Calculated properties

[MS-PBEl] SrRh2Sn2 (space group I4/mmm, #139), (101) face, 12.3-Å-thick slab: work function φ = 4.1 eV